## baddeleyite (zirconia), oxygen vacancy paired with tantalum at the zirconium position, charge 0, spin 1/2, on the O site with 4 Zr at a mean 2.21 Å, about C1 symmetry, nucleus: Zr with 7 O at 2.05 to 2.27 Å, 3.42 Å from the atom with the most spin
HSE results
remark: hardly checked against measurements for such a metal; the isotropic part lacks core polarization
anisotropic component (A∥ − A<sub>iso</sub>)/2 of the ⁹¹Zr hyperfine tensor: 0.39 MHz